Crystal, Space group, System, Functional, Remark, Result
Si2N2O, No. 36, "nitrogen-oxygen pair (N_O–O_N), charge -2, atom: Si with 3 N at 1.80 to 1.81 Å, 1 O at 2.27 Å and 1 Si at 2.39 Å, 1.3 Å from the defect", r2SCAN, -, Bader charge of Si (ground state) 2.07 e; change in the Bader charge of Si (from the perfect crystal) -1.06 e
"methylated amorphous SiO2 (a model of SiOCH), with 2.8 Si-CH3 and 1.4 OH per nm², carrying the product of Ru(chd)(CO)3 → Ru(chd)(CO)2* + CO", -, "reaction Ru(chd)(CO)2* + H2 → Ru(chd)(CO)2(H2) (which leaves the surface), 1.45 nm² cell", r²SCAN+rVV10, not checked against measurements; one patch of a glass that a learned potential made; the slab may have a lower form, activation barrier (from the adsorbed state) 0.35 eV; transition-state energy (relative to the separated reactants) 0.27 eV; reaction energy (from the separated reactants to the adsorbed products) -0.37 eV; reaction energy (from the separated reactants to the separated products) 0.20 eV; desorption energy of the gaseous product 0.57 eV
"monoclinic ZrO2, space group P21/c, doped with cobalt (6.25% of cation sites) and containing 3.12% compensating oxygen vacancies", -, "stress-free, one quasi-random Zr30Co2O62 cell", r2SCAN, not checked against measurements, shortest edge of the pseudocubic cell 5.162 Å; middle edge of the pseudocubic cell 5.203 Å; longest edge of the pseudocubic cell 5.327 Å
O vacancy near the Al2O3/4H-SiC(0001) interface, -, "0.8 Å into the amorphous Al2O3 from interface 1, the Si face, (0001), of 4H-SiC against Al2O3, at a site bonded to 1 Al + 1 Si", r2SCAN, one site in one model; a metastable level in HSE06; includes a wider rearrangement of the stack; the same calculation in HSE06 missed its lab check, transition level above valence band of 4H-SiC (+1/0) 0.68 eV
"stepped (000-1) surface of 4H-SiC (bilayer step height), all other surface sites capped by H", -, "reaction H2(g) + Cl* → H* + HCl(g) (exchange with a surface group; the two bonds swap partners) at a surface Si atom at a step's edge, a neighbouring Si bears H, 2.62 nm² cell", transition-state theory on r²SCAN+rVV10, not checked against measurements, "log10 of the rate of crossing the barrier in s⁻¹ (from the gas at 1 Torr, per free site, 1100 °C) -4.3; log10 of the rate of crossing the barrier in s⁻¹ (from the gas at 1 Torr, per free site, 1350 °C) -2.8; log10 of the rate of crossing the barrier in s⁻¹ (from the gas at 1 Torr, per free site, 1600 °C) -1.6"
reaction Ru(dmpd)2* + H* → Ru(dmpd)* + Hdmpd* on Ru(10-15), -, "Hdmpd: 2,4-dimethyl-1,3-pentadiene, dmpd: 2,4-dimethylpentadienyl", rev-vdW-DF2, "this method missed its lab check; only an estimate, as no saddle converged", activation barrier from the separately adsorbed reactants 1.63 eV
interfacial Si dangling bond with two Si and one O neighbours at SiO2 on Si0.75Ge0.25(001) coherently strained to Si, -, "0.7 Å into the Si0.75Ge0.25 from interface 2, total charge +1, reaction: Si-H → bare Si + H in a nearby bond", r2SCAN, one path at one site in one model; the same calculation in HSE06 missed its lab check, energy of the transition state relative to the neutral passivated site alone and a hole at the valence edge of Si0.75Ge0.25 2.66 eV; energy of the final state relative to the neutral passivated site alone and a hole at the valence edge of Si0.75Ge0.25 1.95 eV
polar orthorhombic (Pca21) ZrO2 with Fe on 12.5% of the cation sites and compensating vacancies on 3.12% of the O sites, -, "stress-free, one quasi-random Zr28Fe4O62 cell", LDA, "not checked against measurements; the gap is narrow, which makes responses unsure", Hill bulk modulus 187 GPa; Hill shear modulus 80 GPa
monoclinic HfO2, -, "fluorine-fluorine pair (F_O–F_O), charge -1, spin 1/2, on the O site with 3 Hf at a mean 2.08 Å and the O site with 3 Hf at a mean 2.08 Å, about C1 symmetry, nucleus: F with 3 Hf at 2.23 to 2.33 Å, 1 F at 2.28 Å and 2 O at 2.53 to 2.54 Å, part of the defect, 2.23 Å from the atom with the most spin", r²SCAN on HSE06 geometries, -, net spin on the atom (in its Voronoi cell) 0.017 electrons
"surface reaction CH2N_ads → CH2_ads + N_ads on CoAl(110), Al/Co termination", -, -, rev-vdW-DF2, this method missed its lab check, activation barrier from the adsorbed reactant 1.85 eV
CaAg, No. 63, "(010) top surface, current along [100], single crystal with fully diffuse surfaces", r²SCAN + a Boltzmann size-effect model, not checked against measurements; its bulk resistivity comes from a calculation that missed its lab check, thin-film resistivity at 295 K (5 nm thick) 26.4 μΩ cm; thin-film resistivity at 295 K (10 nm thick) 20.8 μΩ cm; thin-film resistivity at 295 K (20 nm thick) 17.8 μΩ cm
diamond cubic Si, No. 227, "substitutional scandium atom, charge 0, spin 1/2, about Cs symmetry, nucleus: Si with 4 Si at 2.32 to 2.36 Å, 2.32 Å from the atom with the most spin", r²SCAN on HSE06 geometries, sensitive to the k-mesh, net spin on the atom (in its Voronoi cell) 0.013 electrons
bixbyite In2O3, No. 206, "nitrogen at an interstitial site, charge +1, spin 1, about C1 symmetry, nucleus: O with 4 In at 2.16 to 2.26 Å, 2.78 Å from the atom with the most spin", HSE06, -, principal ¹⁷O hyperfine value (smallest in size) -3.09 MHz; principal ¹⁷O hyperfine value (middle in size) -5.91 MHz; principal ¹⁷O hyperfine value (largest in size) -11.1 MHz; core-polarization part of the isotropic ¹⁷O hyperfine coupling 2.82 MHz
gaseous Hf(NH3), -, name: amminehafnium, ωB97M-V//ωB97X-D3(BJ), -, change in the cation's energy on relaxing from the neutral's geometry -0.10 eV
monoclinic As2Se3, No. 14, "germanium atom occupying a selenium lattice site, on the 4e site with 2 As neighbours at a mean 2.43 Å", r²SCAN+rVV10 with HSE06 band edges, -, highest stable charge 2 e; lowest stable charge -2 e
TiN(111) with a complete NH monolayer at the would-be N positions, -, "Hf atom (in C6H18HfN3; bonded to 3 N, and to 3 N of the surface) of the adsorbed product of the step N-H* + Hf(NMe2)4 → N-Hf(NMe2)3* + HNMe2, coverage 1.08 per nm²", r²SCAN on r²SCAN+rVV10 geometries, an idealized termination; the product may have lower forms, "Bader charge of Hf (ground state) 2.42 e; Bader charge of Hf (with the core hole, counting its charge) 2.38 e; adsorbate's gain of Bader electrons with the core hole (which overstates the charge transfer) 0.73"
α-SnO, -, "indium atom occupying a tin lattice site, charge -1, atom: Sn with 4 O at 2.18 to 2.26 Å, 3.6 Å from the defect", PBEsol ΔSCF on r²SCAN geometries, "such values missed their lab check, which had only other elements", core-level Sn 3d binding-energy shift (relative to the perfect crystal) -0.25 eV
reaction 2 Al(CH3CH(CH2)CH3)3(g) + IrCp(CO)2(g) → IrAl(s) + AlCp(g) + 6 CH3C(CH2)CH3(g) + 2 CO(g) + 3 H2(g), -, -, CCSD(T) with measured sublimation enthalpies and rev-vdW-DF2's formation energy of the solid, -, reaction enthalpy at 298 K 3.62 eV
gas-phase dissociative ionization e⁻ + FeCp(NH2) → FeCp⁺ + NH2 + 2 e⁻, -, -, r²SCAN-D4//ωB97X-D3(BJ), not checked against measurements, thermochemical threshold energy at 0 K 10.20 eV
the aqueous reaction H2O + Si(OH)3(OSi(OH)3) → Si(OH)4 + Si(OH)4, -, "undissociated molecules at 1 mol/L in pure water, no explicit solvent", r²SCAN-D4/SMD//B3LYP-D4, checked against only a few measurements, Gibbs energy of reaction at 25 °C -0.7 kJ/mol
the gas-phase dissociative ionization e⁻ + Si(NHtBu)2 → Si(NHtBu) + NHtBu⁺ (rearranged) + 2 e⁻, -, -, r²SCAN-D4//ωB97X-D3(BJ), not checked against measurements, thermochemical threshold energy at 0 K 8.74 eV
Ca-doped brookite TiO2 (1 Ca on Ti sites and 1 oxygen vacancy per 16 f.u.), -, "lowest arrangement found, stress-free, space group P1", HSE06 on r²SCAN+rVV10 geometries, not checked against measurements; the brookite cell's phonons weren't tested, calculated band gap 4.12 eV
monolayer of WS2, -, "recoil ejection of S from the surface, kick 25° from the outward normal at a random open azimuth to the S atom, which has 3 S-W bonds to the surface and is outermost, 1.39 nm² cell at 0 K, one trajectory after a recoil of 6.614 eV", r²SCAN molecular dynamics, -, magnetic moment within the S's atomic spheres (at 234.42 fs) 1.12 μB
OSG network (SiCOH) of composition Si22C22O33H66 with as many CH3 groups as silicon atoms, -, "one triplet O2 molecule, at one cell's bottleneck, centred 1.5 Å from the nearest atom of the undisturbed glass, closest contact O to H 2.47 Å", PBE0-D3(BJ) on r²SCAN+rVV10 geometries, "not checked against measurements; the glass is a bond-switching model; the search can miss sites where the gas takes an electron or reacts; the gas only turns or shifts at the saddle; the top is approximate, as no saddle converged", "barrier to permeation (highest point of the easiest path through the glass, relative to the free gas) 0.15 eV; barrier to diffusion (highest point of the easiest path through the glass, relative to the lowest site) 0.31 eV"
Nb5Ga13, No. 65, "r2SCAN structure, axes c < a < b", HSE06 + Boltzmann transport with a constant mean free path, the same calculation in r2SCAN missed its lab check; so anisotropic that a polycrystal's value can lie far from the mean, ordinary weak-field Hall coefficient at 295 K (negative if electron-like) (field along a) 7.72 ×10⁻¹⁰ m³/C; ordinary weak-field Hall coefficient at 295 K (negative if electron-like) (field along b) 8.42 ×10⁻¹⁰ m³/C; ordinary weak-field Hall coefficient at 295 K (negative if electron-like) (field along c) 7.87 ×10⁻¹⁰ m³/C; ordinary weak-field Hall coefficient at 295 K (negative if electron-like) (averaged over directions) 8.00 ×10⁻¹⁰ m³/C
a-Al2O3 with an OH site density of 7.2 sites/nm², -, "reaction O-H* + MoO2Cl2 → O-MoO2Cl* + HCl at a full inhibitor layer of trichloro(propyl)silane (bound by Si(nPr)Cl3 + H* → SiC3H7Cl2* + HCl; 2.7 per nm²), less one molecule per cell,, 1.11 nm² cell", r²SCAN+rVV10, not checked against measurements; one patch of a glass that a learned potential made; the slab has a lower form, reaction energy (from the separated reactants to the adsorbed products) -0.88 eV; reaction energy (from the separated reactants to the separated products) -0.35 eV
"TiO2(110) (rutile, initially clean) following 1:2 O-to-Cl exchange of 2.6 O/nm²", -, "reaction O(surface) + 2 HCl(g) → 2 Cl(surface) + H2O(g), 1.15 nm² cell", RPBE//r²SCAN+rVV10, "not checked against measurements; a rebuilt layer, which a real surface needn't reach; sensitive to the slab's thickness", mean reaction energy (from zero up to this coverage) -0.26 eV; mean reaction energy (from 1.7 per nm² up to this coverage) 0.18 eV
amorphous InGaZnO_x (In/Ga/Zn molar ratio 3/1/1), -, "O atom (bonded to 3 In and 1 Ga; 3.84 Å from the defect) at interstitial H (charge -1; as H on metal; nearest metals Ga at 1.6 Å, Ga at 2.1 Å, Ga at 3.1 Å, In at 3.2 Å and In at 3.2 Å)", r2SCAN, "not checked against measurements; a learned potential made the glass; usually not the lowest form at this charge; without the cell's charged background, about 0.2 eV higher per unit of positive charge; with the core hole its sign may differ", initial-state O 1s binding-energy shift (relative to its element's mean in the defect-free film) -0.14 eV; initial-state O 1s binding-energy shift (relative to the same atom without the defect) -0.10 eV
amorphous In-Ga-Zn oxide (In:Ga:Zn = 2:1:2), -, "O atom (neighbours Ga at 1.80 Å (which has 4 O), Zn at 1.91 Å (4 O), Zn at 1.94 Å (4 O); 3.54 Å from the defect) at an O vacancy (charge +2; the missing O was bonded to 1 In and 3 Zn; nearest metals Zn at 1.8 Å, Zn at 2.7 Å, In at 3.1 Å, Zn at 3.5 Å and Ga at 3.6 Å), 1 eV broadening, energy scale calibrated to ZnO's measured peak", r²SCAN with half a core hole, such values missed their lab check; a learned potential made the glass; includes a lasting rearrangement of the glass, onset of the O K-edge absorption (where the cross-section reaches 0.25 Mb) 532.13 eV; centroid of the O K-edge absorption (over 528 to 548 eV) 539.04 eV; peak energy of the O K-edge absorption (1st of 2 peaks) 536.0 eV; peak energy of the O K-edge absorption (2nd of 2 peaks) 542.1 eV
gas-phase reaction InH2(OEt) → InH3 + MeCHO, -, -, transition-state theory on ωB97M(2)//PBE0-D3(BJ), not checked against measurements, log10 of the high-pressure rate constant in s⁻¹ (200 °C) 0.5; log10 of the high-pressure rate constant in s⁻¹ (300 °C) 2.7; log10 of the high-pressure rate constant in s⁻¹ (400 °C) 4.3
single H atom trapped in an O vacancy in low-density amorphous InGaZnO4 (5.53 g cm⁻³), -, "charge 0, with H bonded to Zn at 1.58 Å, Zn at 1.88 Å, and 2.47 Å from the nearest O", r2SCAN, a learned potential made the glass, Bader charge of H -0.34 e
"ZnO (wurtzite), Mg content 25% of all cation sites, Mg in alternate (0001) layers only", -, "stress-free, Zn36Mg12O48 cell, lowest unconstrained path found for polarization reversal in 48 formula units", r²SCAN+rVV10, not checked against measurements, switching barrier 60.9 meV per formula unit